Computed values

According to DFT (r2SCAN), PdVB5P6O26(1 7 1) surface (P2) (remark: perhaps lowered by a distortion) has a surface energy of 1.21 J/m².

At the r2SCAN+U+rVV10 level, MnZrF6·5H2O(1 1 -1) surface (C2) shows a surface energy of 0.34 J/m².